Simulation summary

compound & case & theory & remark & result \\
\hline
film of Fm-3m ScSb(100) on P-6m2 WN(10-10) & - & r²SCAN+rVV10 & - & work of interfacial separation 1.06 J/m²; minimum atom–atom distance between film and substrate 2.31 Å; ΔΦ (ScSb relative to WN) -0.74 eV \\
crystalline Nb in contact with a-ZrO₂, with 2 interfacial O atoms per nm² & - & r2SCAN meta-GGA & a learned potential made the glass; this method failed its lab check & EWF 3.578 eV \\
crystalline Cr on amorphous HfO2 with 4.5 O/nm² between them & - & r²SCAN with HSE06 band edges & a learned potential made the glass; doubtful & Schottky barrier height for holes 3.76 eV \\
amorphous La0.8Nb0.2O1.7 on monolayer WS2 & - & r2SCAN meta-GGA & a learned potential made the glass; this method failed its lab check & gate insulator density ρ_ins 5.652 g/cm^3; ε∞ of the gate dielectric 4.124 \\
film of P-43m Cu₃TaSe₄(110) on Pnma GeSe(001) & - & r²SCAN+rVV10 & - & work of interfacial separation 0.50 J/m²; minimum atom–atom distance between film and substrate 2.29 Å; dipole potential step across the interface 0.54 eV \\
R-3m RbYS₂(0001)/R-3c Al₂O₃(0001) interface & - & r²SCAN+rVV10 with HSE06 band edges & - & valence band offset of RbYS₂ with respect to Al₂O₃ 2.53 eV; conduction band offset of RbYS₂ with respect to Al₂O₃ -2.45 eV \\
ScSe/O-terminated diamond(001) & - & r²SCAN with HSE06 band edges & this method failed its lab check & Schottky barrier height for electrons 2.89 eV; Schottky barrier height for holes 2.40 eV \\
Au(111) on 4H-type SiC(10−10) & - & r²SCAN+rVV10 & - & interfacial distance 1.78 Å \\
I-42d AgGaSe₂(110)/I-42d CdGeAs₂(110) interface, lattice match 3 & - & r²SCAN+rVV10 with HSE06 band edges & this method missed its lab check & valence band offset of AgGaSe₂ with respect to CdGeAs₂ -0.71 eV; conduction band offset of AgGaSe₂ with respect to CdGeAs₂ 0.23 eV \\
RuAl(110) on SrO-ended SrTiO3(001) (cubic perovskite structure) & - & r²SCAN+rVV10 & - & interfacial distance 2.42 Å \\
film of Cmcm HfGe₂(010) on Pnma La₂TiO₅(001) & - & r²SCAN+rVV10 & - & minimum atom–atom distance between film and substrate 2.00 Å; dipole potential step across the interface 1.80 eV \\
a-Ta₀.₉Al₀.₁O₂.₄ in contact with 1L-WSe₂ & - & r²SCAN with hybrid band edges & a learned potential made the glass; this method failed its lab check & conduction-band offset ΔEc (Ta₀.₉Al₀.₁O₂.₄ relative to WSe₂) 0.254 eV; valence-band offset ΔEv (hole barrier) 3.731 eV \\
film of F-43m BP(111)B on P6₃mc ZnO(0001)A & - & r²SCAN+rVV10 & - & work of interfacial separation 3.73 J/m²; minimum atom–atom distance between film and substrate 1.48 Å; dipole potential step across the interface 1.94 eV \\
Mg₀.₁₈₇₅Zn₀.₈₁₂₅O–ZnO heterointerface, (0001) orientation, at the in-plane lattice constant of Cd₀.₁₂₅Zn₀.₈₇₅O & - & HSE06 + spin-orbit coupling & this method failed a lab check: barrier for holes & valence band offset of Mg₀.₁₈₇₅Zn₀.₈₁₂₅O with respect to ZnO -0.119 eV \\
As in place of Ge or Si at the interface of SiO2 on Si0.5Ge0.5(001) & 1.62×10¹⁴ per cm² & r2SCAN meta-GGA & energies inside the oxide are probably several eV too high; an idealized interface; this method failed its lab check & energy change on moving the impurity from the main interface site to the Si site in the bulk of Si₀.₅Ge₀.₅ 0.13 eV; energy change on moving the impurity from the main interface site to the Ge site in the bulk of Si₀.₅Ge₀.₅ 0.05 eV; energy at the Ge site in the sixth atomic layer of Si₀.₅Ge₀.₅ relative to the main interface site 0.09 eV; relative energy (substituting for Ge in atomic layer 3 of Si₀.₅Ge₀.₅, vs. main interface site) 0.14 eV; site energy when replacing germanium in the second atomic layer of Si₀.₅Ge₀.₅, with the main interface site taken as zero 0.00 eV; site energy when replacing silicon in the second atomic layer of Si₀.₅Ge₀.₅, with the main interface site taken as zero 0.12 eV \\
Ta₃Sn/SiGe(001) & - & r2SCAN meta-GGA & - & interfacial energy 0.75 J/m² \\